DFT results

According to DFT-r2SCAN, HfZrMn2Rh2Ge2 [P-4m2, no. 115] has an atomic volume of 14.5 Å^3/atom.